Computed values

Calculations on FrRbCu$_2$Te$_2$ [Cm] with r²SCAN+rVV10 yield a volume of 33.7 Å³ per atom.

With mBEEF, we obtain for a neutral missing P atom (site 6 of 6) in InAl$_3$B$_2$P$_6$ [P3m1] (simulation box of 36 atoms) a net spin moment of the cell of 1 μB and a largest spin moment on one atom of 0.135 μB.

With HSE06, we obtain for MnPtCuAl [F$\bar{4}$3m] a magnetic moment of 1.05 μB per atom.

With HSE06, we obtain for BaSrBi [P4/nmm] a density of states within about 0.4 eV of the Fermi level of 0.946 states/eV per atom.

Calculations on Ag$_4$Cd$_2$SiGeS$_4$Se$_4$ [Amm2] with PET-OMat-S (machine-learned potential) yield a volume of 25.0 Å³ per atom.

With PBEsol, we obtain for a (001) film of ZrAuAl2 (about 13 Å thick (on the ordered crystal's own axes)) a density of states within about 0.2 eV of the Fermi level of 0.691 states/eV per atom.

With HISS, we obtain for the (11$\bar{2}$0) facet of hexagonal CsVCl$_3$ (10.8 Å thick layer) (remark: not the ground state) an ionization energy of 5.63 eV.

With HSEsol, we obtain for a 2D sheet of Mo$_4$S$_5$Se$_2$Te (remark: doubtful) an electron affinity of 3.64 eV.